formula  symmetry  functional  result
Y₇Co₆Al₇  P4/mbm  r²SCAN  mean Y Bader volume 16.2 Å³; mean Co Bader volume 23.8 Å³; mean Al Bader volume 16.7 Å³
Bi3AsS6  P21/m  r2SCAN+rVV10  mean Bi Bader volume 22.4 Å³; mean As Bader volume 19.6 Å³; mean S Bader volume 28.4 Å³
Sc₆PdC₄  Cmcm  r²SCAN  mean Sc Bader volume 10.4 Å³; mean Pd Bader volume 28.7 Å³; mean C Bader volume 18.5 Å³
Ba₂La₂Sb₂O  I4/mmm  r2SCAN+rVV10  mean Ba Bader volume 31.7 Å³; mean La Bader volume 23.7 Å³; mean Sb Bader volume 50.2 Å³; mean O Bader volume 14.9 Å³
C₆H₄Br₂S  P2₁/c  r2SCAN+rVV10  mean C Bader volume 10.9 Å³; mean H Bader volume 6.4 Å³; mean S Bader volume 23.7 Å³; mean Br Bader volume 33.2 Å³
Ca2Ru2Al  Immm  r²SCAN  mean Ca Bader volume 14.4 Å³; mean Ru Bader volume 30.9 Å³; mean Al Bader volume 13.8 Å³
Mo₂C  R-3m  r²SCAN  mean Mo Bader volume 14.1 Å³; mean C Bader volume 8.9 Å³
Cr₂GeS₄  Fd-3m  r²SCAN  mean Cr Bader volume 10.1 Å³; mean Ge Bader volume 19.4 Å³; mean S Bader volume 24.1 Å³